DFT results

PBEsol+U gives PbMn2F6 (space group P-31m) a largest spin moment on one atom of 4.673 μB. HSE06+D3 predicts that C6H2Ga2Cl2O4 (space group P-1) (-0.8% axial strain in the [100] direction) has a computed smallest direct gap of 2.731 eV, an energy relative to the unstrained cell of 0.216 meV/atom and a uniaxial stress, positive in tension of -0.084 GPa. DFT-PBEsol predicts that LuMn2Sn2 (space group I4/mmm) (remark: not the ground state) has a net magnetic moment of 0.00 μB/atom. DFT (r2SCAN) predicts that Mo4WAl (space group C2/m) has a lattice constant a of 9.893 Å, a lattice constant b of 3.145 Å, a lattice constant c of 6.315 Å, a density of 10.61 g/cm³, a mean distance to the nearest neighbour of 2.689 Å and a β of the conventional cell of 108.8 °. HSE06+D3 predicts that La2Te2S (space group R-3m) (-1.5% biaxial strain in the (0001) plane) has a mean electron effective mass of 0.48 m_e. PBEsol+DMFT gives Hf3NbN (space group Pm-3m) a largest lasting moment of a d shell in the paramagnet of 0.135 μB, a largest instantaneous moment of a d shell of 1.760 μB and a mass enhancement of the quasiparticles of 1.052. DFT (r2SCAN) predicts that Ga2S3 (space group Cm) (+1.6% axial strain in the [001] direction) has a mean transverse strain of -0.388 %. PET-OMat-S+D3(BJ) (machine-learned potential) gives AgNiI4 (space group C2) (strained +4.5% in shear between [010] and [100]) (remark: doubtful) an energy relative to the unstrained cell of 1.719 meV/atom and a shear stress of 0.372 GPa.